| Compound | Method | Remark | Energy change of the surface reaction, each species adsorbed on its own [eV] |
|---|---|---|---|
| CN(a) → C(a) + N(a) step on a RuAl(100) slab with Al termination | rev-vdW-DF2 | not checked against measurements | 0.72 |